A surface O atom (bonded to 2 Zr, and to Zr of the adsorbate; 0.6 Å below the adsorbate-free surface's top heavy atom; one of 2 alike) beside the adsorbed product of the step O-H* + Zr(NEtMe)4 → O-Zr(NEtMe)3* + HNEtMe on hydroxylated monoclinic ZrO2(001), with 7.5 bridging OH per nm² (coverage 0.93 per nm²) was studied in r2SCAN+rVV10 (remark: the product may have lower forms), where its minimum bond distance r$_{min}$(O–Zr) equals 2.05 angstrom, its maximum O–Zr bond length equals 2.17 angstrom and its length of the O-Zr bond to the adsorbed species equals 2.17 angstrom.